{"compound": "Pd5Au6In", "space_group": "Cmmm", "method": "r2SCAN", "DOS at EF with SOC [per eV per atom]": 0.40}
{"compound": "SrMgPd2Al", "space_group": "I-4m2", "method": "r2SCAN", "formation energy [eV per atom]": -0.66}